Calculated properties

| Crystal | System | Functional | Remark | Isotropic hyperfine parameter a for ²⁷Al [MHz] | ²⁷Al dipolar hyperfine coupling b (A<sub>∥</sub> = a<sub>iso</sub> + 2b) [MHz] |
|---|---|---|---|---|---|
| aluminium nitride (AlN) | substitutional Mn impurity at the Al site, charge +1, spin 3/2, about Cs symmetry, nucleus: Al with 4 N at 1.87 to 1.94 Å, 3.13 Å from the atom with the most spin | PBEsol on HSE06 geometries | the isotropic part lacks core polarization | 4.22 | 0.85 |
| sapphire (aluminum(III) oxide) | Ag interstitial defect, charge 0, spin 1/2, about C3 symmetry, nucleus: Al with 3 O at 1.78 Å and 1 Ag at 2.17 Å, with the most spin | PBEsol on HSE06 geometries | this charge is never the stable one; the isotropic part lacks core polarization | 1015 | 26.3 |